With r2SCAN with HSE06 band edges, we obtain for a Co-on-Li substitution (Co(Li)) in LiCa₇Ge₃H₃ in No. 62 (in the growth that favours it most) (remark: further charges may be stable) a defect formation energy at the valence band maximum (q = +1) of 0.73 eV, a defect formation energy at the valence band maximum (q = 0) of 0.99 eV, a defect formation energy at the valence band maximum (q = -1) of 2.10 eV and a defect formation energy at the valence band maximum (q = -2) of 3.48 eV. With r2SCAN with HSE06 band edges, we obtain for antisite Nb on the Li sublattice (Nb(Li)) in LiNb₃O₈ in No. 63 (remark: further charges may be stable) a ZPL energy for hole capture by the +3 charge state of 2.95 eV, a lattice relaxation energy for hole capture by the +3 charge state of 0.85 eV, an average phonon energy for hole capture in charge state +3 of 90 meV, a lower-bound Huang-Rhys factor for capture of a hole by the defect with charge +3 of 9.4, a classical nonradiative hole-trapping barrier (defect charge +3 before capture) of 1.31 eV and a luminescence peak if a centre of charge +3 captures a hole radiatively of 2.10 eV. With r2SCAN+rVV10 with HSE06 band edges, we obtain for a Ni-on-In substitution (Ni(In)) in Ba₄In₂Te₂Se₅ in No. 127 a ZPL (e⁻ capture at q = 0) of 1.83 eV, a relaxation energy E_rel (electron capture, initial charge 0) of 0.40 eV, a mean phonon energy ħω for electron capture at q = 0 of 19 meV, a lower bound on the Huang–Rhys factor S for electron capture in charge state 0 of 21.7, a classical electron capture barrier ΔE_b (initial charge 0) of 1.26 eV and a luminescence peak if a centre of charge 0 captures an electron radiatively of 1.42 eV. Calculations on the (110) surface of LaRu2RhB2 in Cmmm (ending in half a plane of LaRu over B) with r2SCAN meta-GGA yield a work function Φ of 2.63 eV.